Calculated properties

At the rVV10 level, GeBi2S4 (R-3m) shows a ΔHf of -0.5 eV/atom.
At the vdW-DF2 level, monoclinic Sb2AsTe2 (C2/m) (remark: doubtful: it includes the strain energy of another functional's geometry) shows a ΔHf of 0.1 eV/atom.
According to r2SCAN, monoclinic ordered CdS0.2Te0.6Se0.2 (Cm) has a ΔHf of -0.5 eV/atom.
At the PBEsol level, tetragonal Y2Sc2CSn2 (I4/mmm) shows a ΔHf of -0.9 eV/atom.
According to PBEsol, tetragonal Fe4GaSn2Ge (I4mm) has a ΔHf of 0.1 eV/atom.
At the optPBE-vdW level, monoclinic CaMgAuAl (C2/m) (remark: doubtful: it includes the strain energy of another functional's geometry) shows a ΔHf of -0.6 eV/atom.
According to SevenNet-l3i5 (machine-learned potential), Na7LiO8 (C2/m) has a ΔHf of -1.1 eV/atom.
According to HSE06, YMn2Si (R3m) (remark: doubtful: it includes the strain energy of another functional's geometry) has a ΔHf of 0.5 eV/atom.
According to revTPSS, trigonal SrSn2Te3 (P-3m1) (remark: doubtful: it includes the strain energy of another functional's geometry) has a ΔHf of -0.8 eV/atom.
At the r2SCAN level, orthorhombic Zr2Zn3 (Cmcm) shows a ΔHf of -0.3 eV/atom.
At the r2SCAN level, BaBrI (P-62m) shows a ΔHf of -2.5 eV/atom.
According to vdW-DF-C09, trigonal HfNi2As2 (P-3m1) (remark: doubtful: it includes the strain energy of another functional's geometry) has a ΔHf of -0.5 eV/atom.
At the LDA level, Zr2ZnO (Cmcm) (remark: doubtful: it includes the strain energy of another functional's geometry) shows a ΔHf of -1.6 eV/atom.
At the SCAN+rVV10 level, orthorhombic V2FePt5 (Cmmm) (remark: doubtful: it includes the strain energy of another functional's geometry) shows a ΔHf of -0.7 eV/atom.
At the PET-OMat-S (machine-learned potential) level, a 2D sheet of trigonal HfNbSnS6 (P312) (1 layer) (remark: doubtful: it includes the strain energy of another functional's geometry) shows a ΔHf of -0.9 eV/atom.
According to PET-OMat-S (machine-learned potential), orthorhombic AgHg2GaSe2S2 (Fmm2) has a ΔHf of -0.3 eV/atom.